Computed values

At the r2SCAN-D4//ωB97X-D3(BJ) level, gaseous Se(NH2)(NEt2) (name: amido(diethylamido)selenium) (remark: not checked against measurements) shows a vertical ionization energy of 8.15 eV.
According to CCSD(T)//ωB97X-D3(BJ), gaseous GaMe3(OMe2) (name: (dimethyl ether)trimethylgallium) (remark: not checked against measurements) has a vertical ionization energy of 8.97 eV and an adiabatic ionization energy of 7.84 eV.
According to r2SCAN-D4//ωB97X-D3(BJ), gaseous Hf(OMe)4(OMe2) (name: (dimethyl ether)tetramethoxohafnium) (remark: not checked against measurements) has a vertical ionization energy of 8.18 eV and an adiabatic ionization energy (the cation is rearranged) of 7.88 eV.
At the r2SCAN-D4//ωB97X-D3(BJ) level, gaseous BPhCl2 (name: dichloro(phenyl)borane) (remark: not checked against measurements) shows a vertical ionization energy of 9.41 eV, an adiabatic ionization energy of 9.17 eV, a vertical electron affinity of 0.70 eV, an adiabatic electron affinity of 0.93 eV and an anion vertical detachment energy of 1.02 eV.
At the CCSD(T)//ωB97X-D3(BJ) level, gaseous TiCl4(NH3) (name: amminetetrachlorotitanium) (remark: not checked against measurements) shows a vertical ionization energy of 10.89 eV and an adiabatic ionization energy of 9.92 eV.
According to CCSD(T)//ωB97X-D3(BJ), gaseous TiF4(CO) (name: carbonyltetrafluorotitanium) (remark: not checked against measurements) has a vertical ionization energy of 14.27 eV, a vertical electron affinity of 0.59 eV and an adiabatic electron affinity (the anion is in loosely held pieces) of 1.62 eV.
According to CCSD(T)//ωB97X-D3(BJ), gaseous NbCl4(SMe) (name: tetrachloro(methanethiolato)niobium) (remark: not checked against measurements) has a vertical ionization energy of 9.79 eV, an adiabatic ionization energy of 8.88 eV, a vertical electron affinity of 2.65 eV, an adiabatic electron affinity of 3.06 eV and an anion vertical detachment energy of 3.23 eV.
According to B2GP-PLYP-D3(BJ)//ωB97X-D3(BJ), gaseous LaH(NEtMe)2 (name: bis(ethylmethylamido)hydridolanthanum) (remark: not checked against measurements) has a vertical ionization energy of 7.45 eV, an adiabatic ionization energy of 6.74 eV, a vertical electron affinity of 0.29 eV, an adiabatic electron affinity of 0.42 eV and an anion vertical detachment energy of 0.57 eV.
According to CCSD(T)//ωB97X-D3(BJ), gaseous LaCl2(OiPr) (name: dichloro(isopropoxo)lanthanum) (remark: not checked against measurements) has a vertical ionization energy of 10.12 eV, an adiabatic ionization energy of 9.28 eV, a vertical electron affinity of 0.99 eV, an adiabatic electron affinity of 1.07 eV and an anion vertical detachment energy of 1.21 eV.
According to ωB97M-V//ωB97X-D3(BJ), gaseous Co(SiH3)(CO)3 (name: tricarbonyl(silyl)cobalt) (remark: not checked against measurements; unsure, as CCSD(T) disagrees; the double hybrid and the other functionals disagree) has a vertical ionization energy of 7.92 eV and an adiabatic ionization energy (the cation is rearranged) of 7.13 eV.